r2SCAN on HSE06 geometries predicts that Rh on Ga's site in InGaZnO4 (space group P2/m) (Ga and Zn ordered in rows, charge +1, spin 1/2, about Cs symmetry, nucleus: Zn with 4 O at 1.96 to 2.06 Å, 3.42 Å from the atom with the most spin, mean of 2 alike) (remark: the isotropic part lacks core polarization) has an isotropic part of the zinc-67 hyperfine coupling of 5.75 MHz and an axial hyperfine parameter b(⁶⁷Zn) (where A∥ = a + 2b) of 1.32 MHz.